{"compound": "Cs2AlAsS", "space_group": "Pbam", "system": "(010) surface", "method": "r2SCAN+rVV10", "remark": "about 0.7 eV less on a face of like energy", "semilocal ionisation energy [eV]": 2.04, "semilocal electron affinity [eV]": 0.00}
{"compound": "(0001)-oriented Mg7O6(OH)F surface", "space_group": "P-3m1", "system": "against: CdTe", "method": "r2SCAN+rVV10", "semilocal ionisation energy [eV]": 7.97, "semilocal electron affinity [eV]": 2.57}
{"compound": "(0001)-oriented Ba2SF2 surface", "space_group": "P-3m1", "method": "r2SCAN+rVV10", "semilocal ionisation energy [eV]": 4.57, "semilocal electron affinity [eV]": 0.95}
{"compound": "Cs3Li2GeAsP2", "space_group": "C2/m", "system": "(001) surface", "method": "r2SCAN+rVV10", "semilocal ionisation energy [eV]": 1.53, "semilocal electron affinity [eV]": 0.24}
{"compound": "(110)-oriented Li3Ba3LaSm2O9 surface", "space_group": "C222_1", "method": "r2SCAN+rVV10", "remark": "4f levels left out", "semilocal ionisation energy [eV]": 3.89, "semilocal electron affinity [eV]": 0.46}
{"compound": "(001)-oriented InNHF surface", "space_group": "P2_1", "method": "r2SCAN+rVV10", "remark": "about 1.4 eV more on a face of like energy; a learned potential puts a cut that couldn't be used 0.27 J/m² lower", "semilocal ionisation energy [eV]": 5.36, "semilocal electron affinity [eV]": 3.80}
{"compound": "(110)-oriented SiC surface", "space_group": "Pm-3n", "method": "r2SCAN+rVV10", "semilocal ionisation energy [eV]": 5.68, "semilocal electron affinity [eV]": 3.68, "lab value": "SiC (6H, P63mc): electron affinity 3.45 eV; SiC (phase not stated): ionisation energy 6.5 eV (approximate value)"}
{"compound": "(010)-oriented RuVO2F6 surface", "space_group": "Amm2", "method": "r2SCAN+rVV10", "remark": "the crystal distorts in a learned potential", "semilocal ionisation energy [eV]": 9.31, "semilocal electron affinity [eV]": 8.09}
{"compound": "(110)-oriented Rb2K4Mg3Si3Te6Se6 surface", "space_group": "P-42_1m", "method": "r2SCAN+rVV10", "semilocal ionisation energy [eV]": 3.75, "semilocal electron affinity [eV]": 1.95}
{"compound": "(001)-oriented CsBaSb surface", "space_group": "P4/nmm", "method": "r2SCAN+rVV10", "semilocal ionisation energy [eV]": 2.35, "semilocal electron affinity [eV]": 0.96}
{"compound": "Rb5K2Ag8V5O20", "space_group": "C2", "system": "(100) surface, against: CdTe", "method": "r2SCAN+rVV10", "semilocal ionisation energy [eV]": 4.64, "semilocal electron affinity [eV]": 2.77}
{"compound": "Sm2MgHfO6", "space_group": "P21/c", "system": "(111) surface, against: GaAs", "method": "r²SCAN", "remark": "4f levels left out", "semilocal ionisation energy [eV]": 6.92, "semilocal electron affinity [eV]": 1.75}